Computed values

Crystal	Case	Theory	Remark	Smallest bond length d(O–Ru) [Å]	Longest O–Ru bond length [Å]	O–Mo bond length to the adsorbate [Å]
Ru(0001), with a quarter layer of O in hcp hollows (2×2)	surface O atom (bonded to 3 Ru, and to Mo of the adsorbate; 0.3 Å above the adsorbate-free surface's top heavy atom) beside intact adsorbed MoO2Cl2, coverage 0.99 per nm²	r2SCAN+rVV10	at best metastable, as a reacted form is lower	2.11	2.19	2.01